DFT results

Q: What does DFT-r2SCAN give for monoclinic N2Te3Y4 (C2/m)?
A: The atomic volume is 26.3 Å³/atom.

Task: estimate the DFT-r2SCAN result for RbHfAsSe (R3m).
Answer: atomic volume 27.2 Å³/atom

Q: What does r2SCAN+U give for K2CoSi3O9 (P63/m)?
A: The atomic volume is 12.4 Å³/atom.

Q: What does DFT-r2SCAN give for orthorhombic Al7CrO48Ta16 (Cmmm)?
A: The atomic volume is 10.8 Å³/atom.